Computed values

1. La2ScAl3 in R-3m: r2SCAN meta-GGA field gradient Vzz (La) 10.0 ×10²¹ V/m², field gradient's asymmetry (La) 0.00, quadrupole coupling size (La) 49.9 MHz, highest NQR line (La) 10.7 MHz, field gradient Vzz (Sc) -1.41 ×10²¹ V/m², field gradient's asymmetry (Sc) 0.00
2. La2O2(CN2) in P-3m1: r2SCAN meta-GGA field gradient Vzz (La) 8.28 ×10²¹ V/m², field gradient's asymmetry (La) 0.00, quadrupole coupling size (La) 41.2 MHz, highest NQR line (La) 8.83 MHz, field gradient Vzz (C) -4.05 ×10²¹ V/m², field gradient's asymmetry (C) 0.00
3. rhombohedral CsZn2CrI8 in R-3: r2SCAN+U+rVV10 field gradient Vzz (Cs) 5.28 ×10²¹ V/m², field gradient's asymmetry (Cs) 0.00, quadrupole coupling size (Cs) 0.438 MHz, highest NQR line (Cs) 0.094 MHz, field gradient Vzz (Zn) -2.86 ×10²¹ V/m², field gradient's asymmetry (Zn) 0.00
4. SrB2Se4 in R-3: r2SCAN+rVV10 field gradient Vzz (B) 2.34 ×10²¹ V/m², field gradient's asymmetry (B) 0.20, quadrupole coupling size (B) 2.30 MHz, highest NQR line (B) 1.16 MHz
5. monoclinic K3Ce2YO6 in C2/m: r2SCAN+U field gradient Vzz (Y) 6.95 ×10²¹ V/m², field gradient's asymmetry (Y) 0.02
6. monoclinic Ta2Ga3 in C2/m: r2SCAN meta-GGA field gradient Vzz (Ta) -22.8 ×10²¹ V/m², field gradient's asymmetry (Ta) 0.20, quadrupole coupling size (Ta) 1750 MHz, highest NQR line (Ta) 374 MHz
7. monoclinic Cs2Cu2US4 in C2/m: r2SCAN+rVV10 field gradient Vzz (Cs) -10.7 ×10²¹ V/m², field gradient's asymmetry (Cs) 0.02, quadrupole coupling size (Cs) 0.885 MHz, highest NQR line (Cs) 0.190 MHz, field gradient Vzz (Cu) -1.40 ×10²¹ V/m², field gradient's asymmetry (Cu) 0.23
8. K4PdP2S8 in P-1: r2SCAN+rVV10 field gradient Vzz (P) 2.34 ×10²¹ V/m², field gradient's asymmetry (P) 0.91
9. tetragonal Eu2ZnAl7 in P4mm: r2SCAN meta-GGA field gradient Vzz (Zn) -1.11 ×10²¹ V/m², field gradient's asymmetry (Zn) 0.00, quadrupole coupling size (Zn) 3.27 MHz, highest NQR line (Zn) 0.982 MHz
10. hexagonal La3Mg3PtIn2 in P-62m: r2SCAN meta-GGA field gradient Vzz (La) 8.49 ×10²¹ V/m², field gradient's asymmetry (La) 0.01, quadrupole coupling size (La) 42.3 MHz, highest NQR line (La) 9.06 MHz, field gradient Vzz (Mg) 0.13 ×10²¹ V/m², field gradient's asymmetry (Mg) 0.92
11. tetragonal Ca8AsP5 in I-4: r2SCAN meta-GGA field gradient Vzz (As) 4.54 ×10²¹ V/m², field gradient's asymmetry (As) 0.00, quadrupole coupling size (As) 34.1 MHz, highest NQR line (As) 17.1 MHz
12. tetragonal MgPt2Cu in P4/mmm: r2SCAN meta-GGA field gradient Vzz (Mg) -0.77 ×10²¹ V/m², field gradient's asymmetry (Mg) 0.00, quadrupole coupling size (Mg) 3.70 MHz, highest NQR line (Mg) 1.11 MHz, field gradient Vzz (Cu) -1.70 ×10²¹ V/m², field gradient's asymmetry (Cu) 0.00
13. tetragonal AlSnSe2 in I4/mcm: r2SCAN+rVV10 field gradient Vzz (Se) 2.64 ×10²¹ V/m², field gradient's asymmetry (Se) 0.66
14. Ba2PuS6 in P42/nmc: r2SCAN+rVV10 field gradient Vzz (Ba) 6.43 ×10²¹ V/m², field gradient's asymmetry (Ba) 0.41, quadrupole coupling size (Ba) 36.7 MHz, highest NQR line (Ba) 18.8 MHz
15. tetragonal Na2AgAsSe4 in I-4: r2SCAN+rVV10 field gradient Vzz (Se) 49.2 ×10²¹ V/m², field gradient's asymmetry (Se) 0.23
16. tetragonal Ba2CuAuN in P4/mmm: r2SCAN+rVV10 field gradient Vzz (Ba) -29.4 ×10²¹ V/m², field gradient's asymmetry (Ba) 0.47, quadrupole coupling size (Ba) 168 MHz, highest NQR line (Ba) 86.8 MHz, field gradient Vzz (Cu) -8.63 ×10²¹ V/m², field gradient's asymmetry (Cu) 0.00